copper aluminum ditelluride (CuAlTe2) (space group P3m1, #156), under biaxial strain of -1% in the (0001) plane / AM05 / volume: 26.9 Å³ per atom
NbTaO5 (space group P2/m, #10), under +2.25% shear between [010] and [100] / DFT-PBEsol / elastic strain energy: -0.065 meV per atom / shearing stress: 1.303 GPa
SrK2H2I2 (space group P4/mmm, #123), under 4 GPa / HSE06@PBE / theoretical E_g^dir: 3.820 eV
Si2CGe (space group R3m, #160), +1.6% equibiaxial strain in (0001), other strain components zero / DFT-PBEsol / average DOS within approximately ±0.2 eV of the Fermi level: 0.205 states/eV per atom
AuSbO2 (space group P3m1, #156) / MACE-MPA-0 (machine-learned potential) / heat of formation: -0.51 eV/atom
silver metagermanate (Ag2GeO3) (space group Cmc2_1, #36) / PBE+D3(BJ) (remark: doubtful) / average DOS within approximately ±0.4 eV of the Fermi level: 0.070 states/eV per atom
PdNi6Al (space group P4/mmm), +1.6% biaxial strain in the (001) plane / PET-OMat-S (machine-learned potential) / elastic strain energy: 3.375 meV per atom / half-trace of the in-plane stress tensor (compression negative): 2.788 GPa
Ti3AlSi (space group Pm-3m) / AM05 / average DOS within approximately ±0.2 eV of the Fermi level: 0.831 states/eV per atom
Rh3Nb (space group Pm-3m, #221) / DFT (r2SCAN) / C44: 192.6 GPa / Poisson's ratio (Voigt–Reuss–Hill average): 0.258 / polycrystalline longitudinal elastic wave velocity v_l: 6.479 km/s / speed of sound (shear waves, polycrystal): 3.699 km/s / Debye temperature from elastic constants: 502.4 K
cadmium hafnate (CdHfO3) (space group Cm, #8) / DFT-PBEsol / heat of formation: -2.53 eV/atom
Zn3Hg5S4Se4 (space group Cm, #8) / DFT-PBEsol / theoretical band gap: 0.00 eV
Cd2SSe (space group R3m, #160), under biaxial strain of +3% in the (0001) plane / HSE06@PBE / theoretical E_g^dir: 1.465 eV